Computed values

Calculations on the transition state for the gas-phase silylation reaction HfI4 + Si2Cl6 → Hf(SiCl3)I3 + SiCl3I (singlet path) with ωB97X-D3(BJ) yield a length of the forming Si–I bond of 2.48 Å and a Mayer's bond order for the nascent silicon-iodine bond of 0.97.